0.781 at.% As-substituted Ge (Fd-3m, impurity density 3.4×10²⁰ cm⁻³), periodic dopants in the neutral charge state, undoped r2SCAN lattice vectors, spin-orbit effects omitted, bottom of the conduction band taken at L; LAK on r2SCAN geometries (remark: the same calculation in HSE06 missed its lab check; the sampled k-points may miss some valleys); optical effective mass of the electrons 0.156 m_e; unscreened plasma energy 1.74 eV
the gas-phase abstraction Ru(cymene)(tmm) + OH → Ru(cyclo[C(CH(CH2)(CH3))CHCHC(CH3)CHCH])(tmm) + H2O, cymene: p-cymene, tmm: trimethylenemethane; ωB97X-D3(BJ); C-H distance (reacting bond in the first reactant) 1.10 Å; C-H Mayer bond order (reacting bond in the first reactant) 0.97; Hirshfeld charge on the Ru in the first reactant 0.34 e; Hirshfeld charge on the C at the reaction site in the first reactant -0.12 e
w-AlN, Au_Al defect, lowest-energy configuration for each charge state; r2SCAN (remark: not checked against measurements); lowest principal value of the elastic dipole (positive if it expands the crystal) (charge -1, Fermi level at the valence band top) 5.6 eV; middle principal value of the elastic dipole (positive if it expands the crystal) (charge -1, Fermi level at the valence band top) 18.3 eV; highest principal value of the elastic dipole (positive if it expands the crystal) (charge -1, Fermi level at the valence band top) 18.3 eV
monoclinic Ga₂O₃, C_O defect, 3-fold Ga-coordinated O site, mean distance 1.87 Å, total magnetic moment 1 μB for q = +5 and 0 μB for q = +4; r2SCAN (remark: it has rearranged away from the named sites; the same atoms are lower as another defect; an unsure charge correction; one charge would lose its carrier to a band; the host also self-traps holes; such energies were too low in their lab check); vertical photoionization energy (hole release from charge +5) 1.80 eV
gaseous TaF2, name: tantalum difluoride; ωB97X-D3(BJ) (remark: a ground state's spin is unsure); harmonic wavenumber (mode 1 of 4 in ascending order) 45 cm-1; harmonic wavenumber (mode 2 of 4 in ascending order) 47 cm-1; harmonic wavenumber (mode 3 of 4 in ascending order) 642 cm-1; harmonic wavenumber (mode 4 of 4 in ascending order) 667 cm-1
gas-phase reaction WBr4 → WBr3 + Br; a collision-limit estimate on ωB97M(2)//PBE0-D3(BJ) with Lindemann falloff (remark: not checked against measurements); log10 of an upper bound on the rate constant in s⁻¹ (300 °C, in 100 Pa of N2) -12.7
CH₃CH(CH₂)CH₃_ads → CH₃C(CH₂)CH₃_ads + H_ads on aluminum-terminated Al₃Ti(110); harmonic transition-state theory on r2SCAN+rVV10//rev-vdW-DF2 (remark: the same calculation in rev-vdW-DF2 missed its lab check on barriers); log10 of the forward rate constant in s⁻¹ (200 °C) 3.3; log10 of the forward rate constant in s⁻¹ (300 °C) 5.0; log10 of the forward rate constant in s⁻¹ (400 °C) 6.3; log10 of the backward rate constant in s⁻¹ (300 °C, per site at unit coverages) 6.2
reaction Ti(Cp)* → Ti* + (Cp)* on Si-terminated C49-TiSi2(021) (axes a < c < b); rev-vdW-DF2 (remark: this method missed its lab check; no saddle, and the path may rise further); energy of the proposed path's top above the adsorbed reactant 2.37 eV